First-principles data

PdFe₂ (space group #71) | EAM (force field) (remark: doubtful: it relaxed to a cell whose proportions differ from the given one's by over 8%) | bulk modulus: 180 GPa